compound	case	functional	remark	Al Bader charge (ground state) [e]	Al Bader charge (core-hole state, incl. hole charge) [e]
clean (110) surface of NiAl	surface Al atom (bonded to 6 Ni and 4 Al, and to C of the adsorbate; 0.1 Å above the adsorbate-free surface's top heavy atom; one of 2 alike) beside intact adsorbed thiophene, adsorbate coverage of 1.08 per nm²	r²SCAN on r²SCAN+rVV10 geometries	-	1.83	0.51
non-crystalline Al2O3 carrying 7.2 OH per nm² of surface	surface Al atom (bonded to 4 O, and to N of the adsorbate; 1.5 Å below the adsorbate-free surface's top heavy atom) beside intact adsorbed NH, adsorbate coverage of 0.90 per nm²	r²SCAN on r²SCAN+rVV10 geometries	one small patch, and a learned potential made the glass; the surface is metastable, as it has a lower form; at best metastable, as a reacted form is lower; a bond of the surface opens	2.50	2.95
clean (10-10) surface of AlN	surface Al atom (bonded to 3 N, and to Br of the adsorbate; 0.1 Å above the adsorbate-free surface's top heavy atom) beside reacted HBr (split into Br (on Al) and H (on N)), adsorbate coverage of 1.08 per nm²	r²SCAN on r²SCAN+rVV10 geometries	other products may be lower	2.39	2.58
clean (110) surface of RuAl	surface Al atom (bonded to 6 Ru and 4 Al, and to Ru of the adsorbate; 0.3 Å below the adsorbate-free surface's top heavy atom) beside intact adsorbed (benzene)(1,3-cyclohexadiene)ruthenium, adsorbate coverage of 1.00 per nm²	r²SCAN on r²SCAN+rVV10 geometries	partly dissociated, with a bond stretched by over 18%; at best metastable, as a reacted form is lower	1.89	0.46